## tetragonal Rb2CrCl4 (rubidium tetrachlorochromate(II)) (space group I4/mmm), (100) face, 9.9-Å-thick slab
HSE results
remark: doubtful
calculated band gap: 0.69 eV